Computed values

Crystal; Space group; System; Method; E_surf of the most favourable (001) termination at the Si-rich extreme [J/m^2]
ScNiSi₃; Cmmm, No. 65; face: (0 0 1), rich: Si; DFT (r2SCAN); 1.52